Simulation summary

Sr2CaSbBr3 (P4/mmm) by DFT (LDA) (remark: doubtful: it includes the strain energy of another functional's geometry) -> formation energy from the elements -1.92 eV atom⁻¹